Simulation summary

PW91 gives a sheet of SnBiSbTe4 (two layers, parallel, Te over a deeper Te) a CBM depth below vacuum of 4.4 eV.

PBE+D3(BJ) gives a 2D form of PtSSe (two layers, parallel, S over Se) (remark: doubtful) a CBM depth below vacuum of 4.1 eV.

r²SCAN+D3(BJ) predicts that a sheet of InGaSSe (two layers, turned 180°, S over Se) (remark: doubtful) has a CBM depth below vacuum of 3.9 eV.

HSE06@PBE predicts that a 2D form of SnS2 (stannic sulfide) (two layers, turned 180°, S over Sn) has a CBM depth below vacuum of 5.1 eV.

PBE+D3(BJ) predicts that a sheet of InScSTe2 (remark: doubtful) has a CBM depth below vacuum of 4.6 eV.

rev-vdW-DF2 predicts that a 2D form of SnSSe (remark: doubtful) has a CBM depth below vacuum of 5.6 eV.

HSE06@PBE gives a sheet of GaS (two layers, parallel, S over S) a CBM depth below vacuum of 3.5 eV.

r²SCAN+D3(BJ) gives a 2D form of ordered In0.5Ga0.5Te (remark: doubtful) a CBM depth below vacuum of 3.8 eV.

r²SCAN+rVV10 gives a 2D form of MoTe2 (molybdenum(IV) telluride) (two layers, turned 180°, Te over Te) a CBM depth below vacuum of 3.9 eV.

rev-vdW-DF2 gives a 2D form of Si3H (two layers, parallel, H over a hollow) a CBM depth below vacuum of 3.9 eV.

PBE+D3(BJ) gives a 2D form of GaSe (gallium monoselenide) (two layers, turned 180°, Se over Se) a CBM depth below vacuum of 3.9 eV.

r²SCAN+rVV10 gives a sheet of Bi2SSe2 a CBM depth below vacuum of 5.0 eV.

GGA-PBEsol predicts that a 2D form of PbBr2 (plumbous bromide) (two layers, parallel, Br over Br) has a CBM depth below vacuum of 4.3 eV.

PBE0@PBE gives a 2D form of BiSbSe2Te a CBM depth below vacuum of 4.2 eV.

HSE06@PBE predicts that a 2D form of BiSbSeTe2 (two layers, parallel, Te over Bi) (remark: doubtful) has a CBM depth below vacuum of 4.8 eV.

DFT-LDA gives a 2D form of ZrS2 (zirconium disulphide) (two layers, turned 180°, S over S) a CBM depth below vacuum of 5.7 eV.